[DFT-r2SCAN] Al₂O₃–PtY interface (remark: a learned potential made the glass; this method failed a lab check: effective work function on HfO₂): effective gate work function φ_m,eff = 3.44 eV
[r2SCAN+rVV10] ScPtSb(110) (F4̄3m) grown on RbBr(100) (Fm3̄m): work per unit area to separate the interface into two free surfaces = 0.411 J/m2, shortest nearest-neighbour distance across the interface = 2.88 Å, interfacial dipole shift = 2.21 eV
[r2SCAN+rVV10 with HSE06 band edges] BiVO₄(111̄) (C2/c) covered by BaZnOS(010) (Cmcm): hole barrier from BaZnOS into BiVO₄ = 1.15 eV, electron barrier from BiVO₄ into BaZnOS = 1.39 eV
[r2SCAN+rVV10 with HSE06 band edges] Fe₃Al(100) (Fm3̄m) contact on BaWO₄(001) (I4₁/a) (remark: this method failed a lab check: a barrier's change between two metals on one substrate): E_c − E_F at the interface = 1.03 eV, E_F − E_v at the interface = 5.19 eV